- V_O–2H complex in amorphous InGaZnO₄ (quench rate 270 K/ps), mean across sites: DFT-r2SCAN (remark: a learned potential made the glass; not checked against measurements) energy of reaction per H for incorporation of H from H₂ gas into the vacancy, q = 0 before and 0 after filling, EF at CBM (negative = exothermic) 0.12 eV, energy of reaction per H for incorporation of H from H₂ gas into the vacancy, q = +2 before and 0 after filling, EF at CBM (negative = exothermic) 0.30 eV